Simulation summary

Crystal, System, Method, Force on the TiH group directed back towards the surface at 8.8 fs [eV/Å], Force on the TiH group directed back towards the surface at 19.24 fs [eV/Å], Force on the TiH group directed back towards the surface at 29.63 fs [eV/Å], Force on the TiH group directed back towards the surface at 43.13 fs [eV/Å], Force on the TiH group directed back towards the surface at 59.63 fs [eV/Å], Force on the TiH group directed back towards the surface at 80.63 fs [eV/Å]
"initially bare TiN(100), then modified (added H: 11.2 per nm²)", "recoil ejection of TiH from the surface, kick along the outward normal to the group TiH as a whole, which has 4 Ti-N and 1 Ti-H bonds to the surface and whose Ti lies 2.67 Å below the highest atom, 0.71 nm² cell at 0 K, one trajectory after a recoil of 8.857 eV", r²SCAN molecular dynamics, 3.08, 3.58, 3.63, 2.58, 1.58, 1.03